TaON (space group I41md) / r2SCAN (remark: signs depend on the cell's orientation) / second-harmonic coefficient (d31): 27.8 pm/V / second-harmonic coefficient (d33): -13.7 pm/V